Computed values

K4OBrI [I4mm, no. 107] / DFT (r2SCAN) / volume 33 Å³ per atom
SrMg$_{4}$InPd$_{2}$ [Immm] / SevenNet-0 (machine-learned potential) / volume 23 Å³ per atom
BaSr$_{2}$Zn [P4mm] / DFT (r2SCAN) / volume 44 Å³ per atom
Sc2InAl2N5 [R-3m] / DFT-PBEsol / volume 10 Å³ per atom
Mg$_{3}$GaN$_{3}$ [P4/mmm] / DFT (r2SCAN) / volume 12 Å³ per atom
Al4N2PAs [I-4] / DFT (r2SCAN) / volume 15 Å³ per atom
ordered Ba$_{0.25}$Sr$_{0.75}$O [Pm$\bar{3}$m] / PET-MAD-S 1.6 (machine-learned potential) / volume 18 Å³ per atom
TaMn4Pt [F-43m] / DFT (r2SCAN) / volume 12 Å³ per atom
Ru5Pt [P-62m] / DFT-PBEsol / volume 14 Å³ per atom
Ga6P4AsSb [P3m1] / DFT-PBEsol / volume 22 Å³ per atom
rhombohedral Na3MnH6 [#148], -3.6% equibiaxial strain in (11-20) / HSEsol / volume 10 Å³ per atom
Sr2SF2 [P-3m1] / vdW-DF-C09 / volume 20 Å³ per atom